Simulation summary

compound	case	theory	remark	ground-state IAO charge of Si [e]
HfO2/SiO2 on Si0.75Ge0.25(001) pseudomorphically strained to Si	Si atom (bonded to 1 H at 1.47 Å, 2 Si at 2.34 to 2.35 Å and 1 Ge at 2.38 Å; bonded to the added H; 4.6 Å into the Si0.75Ge0.25 from the Si0.75Ge0.25/SiO2 interface at the channel's upper face) at a Si vacancy with added 4 H (charge 0; 3.0 Å into the Si0.75Ge0.25 from the Si0.75Ge0.25/SiO2 interface at the channel's upper face) in a stack	HSE06	one small model of the interface; the alloy is an ordered stand-in	0.13